DFT results

Q: What does r2SCAN+rVV10 give for an S atom (bonded to N of the surface; accepting 2 H bonds from N) of adsorbed atomic S on β-Si3N4(0001) surface with 6.0 NH2 and 6.0 NH groups per nm² (θ = 0.67 nm⁻²) (remark: at best metastable, as a reacted form is lower)?
A: The adsorbate–surface S–N bond length is 1.82 Å, the shortest H-bond length H···A (accepted from N) is 2.63 Å and the height h above the top non-H atom of the adsorbate-free slab is 1.5 Å.